DFT results

Compound  Space group  Case  Functional  Remark  Result
4H-silicon carbide  P6₃mc, #186  Mo interstitial (Moᵢ), 4H polytype, charge +2, spin 1, about Cs symmetry, nucleus: Mo with 6 C at 2.13 to 2.30 Å and 6 Si at 2.20 to 2.57 Å, part of the defect and with the most spin  PBEsol on HSE06 geometries  the ground state is unsure  ∫(ρ↑ − ρ↓) dV over the atom's Voronoi cell 0.907 electrons
amorphous In-Ga-Zn oxide (In:Ga:Zn = 2:1:3)  -  In atom (bonded to 6 O at 2.06 to 2.47 Å), defect-free, quenched sample 6  r2SCAN with semicore states  such values missed their lab check, which had only other elements; a learned potential made the glass; the sign means little, as η is near 1  ¹¹⁵In NQCC (C_Q) 399 MHz
NbAl₃ (niobium trialuminide)  I4/mmm, #139  migration of the P interstitial, 2D migration within the (001) plane, highest saddle point, P with 5 Al + 2 Nb neighbours, host Al relaxed off-site  r²SCAN  -  nearest P–Al separation 2.16 Å; nearest P–Nb separation 2.31 Å; d(P–V_Al) with the vacancy at the nearest ideal Al site 0.80 Å; P jump distance 2.17 Å
hydroxyl-terminated wurtzite ZnO(0001) with bridging OH at a surface density of 5.6 nm⁻²  -  C atom (in C9H21O3Ti; bonded to H, O and 2 C; C-O 1.43 Å, C-C 1.52 Å) of the adsorbed product of the step O-H* + Ti(OiPr)4 → O-Ti(OiPr)3* + iPrOH, adsorbate coverage of 0.92 per nm²  PBEsol ΔSCF on r2SCAN+rVV10 geometries  not checked against measurements; the slab has an unscreened polarization field; the product may have lower forms  core-level C 1s binding-energy shift (relative to C bonded to H, O and 2 C in gaseous Ti(OiPr)4) -2.39 eV
zinc-blende aluminum arsenide  F-43m, #216  As-site vacancy (V_As), M_tot = 1 μ_B at q = 0, M_tot = 0 μ_B at q = -1  HSE06  one charge is never the lowest (negative U); such values missed their lab check  lattice relaxation energy in charge state 0, starting from the relaxed structure of charge state -1 0.46 eV; Huang-Rhys parameter for charge state 0, from the relaxed geometry of charge state -1 29; effective harmonic phonon energy of the q = 0 potential energy curve in the 0/-1 configuration coordinate diagram 16 meV; lattice relaxation energy in charge state -1, starting from the relaxed structure of charge state 0 0.56 eV; Huang-Rhys parameter for charge state -1, from the relaxed geometry of charge state 0 25; effective harmonic phonon energy of the q = -1 potential energy curve in the 0/-1 configuration coordinate diagram 21 meV
monoclinic hafnium oxide  -  F–In complex (F_O–In_Hf), global-minimum configuration found for each charge state  DD-r2SCAN  not checked against measurements  lowest eigenvalue of the elastic dipole tensor in charge state 0 (positive for lattice expansion) 1.4 eV; intermediate principal elastic dipole component, charge 0 (sign convention: positive = expansive) 3.6 eV; highest principal component of the elastic dipole tensor, P_max (charge state 0, positive for expansion of the host) 6.2 eV
α-cristobalite SiO₂(101) surface with a single-silanol density of 4.9 nm⁻²  -  reaction O-GeCl3* + Sb(SiMe3)3 → O-GeCl2(Sb(SiMe3)2)* + SiMe3Cl (ligand swap with a co-reactant; following O-H* + GeCl4 → O-GeCl3* + HCl; the grafted Ge is bonded to one O of the surface), in-plane supercell area 1.63 nm²  RPBE//r2SCAN+rVV10  not checked against measurements  forward activation energy, maximum minimum-to-transition-state rise 0.91 eV; apparent barrier referenced to separated reactants 1.13 eV; barrier for the back reaction of the adsorbed products 1.75 eV; overall barrier height, largest energy difference between any state and a later, higher one, counting desorption 1.13 eV
Nb₂N (diniobium nitride)  P-31m, #162  Na-for-Nb substitution (Na_Nb)  optB86b-vdW on r2SCAN geometries  not checked against measurements  defect formation energy of dissolved Na, chemical potentials fixed by bulk Na and bulk Nb 2.64 eV
CCHCHCC* → CHCHC* + C2* on the Sc/Si-terminated ScSi(010) surface (lattice parameters c < a < b)  -  -  r2SCAN+rVV10//rev-vdW-DF2  not checked against measurements  ΔEr (each adsorbed species calculated separately) -0.25 eV
the reaction Ru(acac)2(CO)2* → Ru(acac)2(CO)* + CO* on Ru(10-15)  -  acac: acetylacetonate  r2SCAN+rVV10//rev-vdW-DF2  this method puts whole depositions too far uphill  ΔEr (each adsorbed species calculated separately) -2.45 eV
bare monoclinic ZrO2(-111)  -  C atom (bonded to 3 H and N; C-N 1.46 Å) of intact adsorbed Zr(NMe2)4, coverage 0.75 per nm²  HSE06 ΔSCF on r2SCAN+rVV10 geometries  not checked against measurements; at best metastable, as a reacted form is lower  C 1s BE shift relative to the average over 8 C atoms with 3 H and one N neighbor in free Zr(NMe2)4 molecules -0.18 eV
a shorted capacitor of polar (Pca21) Hf0.5Zr0.5O2 (001) between Si-ended CoSi2(001) electrodes  -  8 cation planes thick, ordered alloy, fluorite-type CoSi2 strained to fit the film, abrupt single-domain model, polarization counted from cubic fluorite, with 1/2 O removed and 1/2 N added for each outermost cation at its top interface, at the bottom electrode  r2SCAN+rVV10  this method missed its lab check; the electrode is strained by up to 5.1%; includes any change in the interface's bonding  ferroelectric modulation of the electron barrier height (polarisation away from minus towards the electrode) 0.07 eV; effective screening length of the metal–ferroelectric interface 0.005 Å